Simulation summary

At the scalar-relativistic r2SCAN level, an isolated pair of neutral K and Ti atoms (lowest electronic state found) shows a HOMO energy at 0.5 Å of -5.51 eV, a HOMO energy at 0.6 Å of -6.59 eV, a HOMO energy at 0.7 Å of -5.40 eV, a HOMO energy at 0.8 Å of -4.84 eV, a HOMO energy at 0.9 Å of -3.73 eV and a HOMO energy at 1 Å of -4.44 eV. According to r2SCAN, an In atom (with a share of the trapped electrons; neighbours O at 2.13, 2.14 and 2.29 Å; nearest metal In at 2.92 Å; 2.65 Å from the defect) at interstitial H (charge -1; as a hydroxyl; nearest metals Zn at 2.4 Å, Ga at 2.6 Å, In at 2.6 Å, In at 2.7 Å and Ga at 2.9 Å) in reduced-density amorphous InGaZnO4 (ρ = 5.24 g cm⁻³) (remark: a learned potential made the glass; metals trap two of the electrons, and in HSE06 such forms are almost never as stable as charge +1) has an excess s-electron population in the atomic sphere over that of the same atom in the absence of the defect of 0.22. At the B2GP-PLYP-D3(BJ)//ωB97X-D3(BJ) level, the gas-phase dissociation Fe(OH)(Me-amd) → Fe(Me-amd) + OH (Me-amd: N,N'-dimethylacetamidinato) (remark: not checked against measurements; a ground state's spin is unsure) shows a bond dissociation energy at 0 K of 4.70 eV. At the PBEsol level, the band of the Si-O stretch of OH bonded to Si (one mode per cell) at the reacting site before the step O-H* + SiMe3(NMe2) → O-SiMe3* + HNMe2 on Si(100)-(2×1), with one OH and one H on each dimer, and every OH on the same side of the row (1.2 nm² cell) (remark: not checked against measurements; rough, from few k-points) shows an infrared intensity per cell, sum of the two in-plane polarizations of 89 km/mol.